DFT results

r²SCAN0 gives Ga substituting for Hg (Ga_Hg) in tetragonal magnesium mercury zinc telluride Mg2HgZnTe4 (space group No. 115) (1 in 4) (remark: doubtful) a net spin moment of the cell of 0.500 μB and a largest spin moment on one atom of 0.139 μB.
HSE06 gives the (010) monoclinic Cd3HgSeTe3 surface (space group No. 8) (4.5 Å film) an electron affinity of 3.39 eV.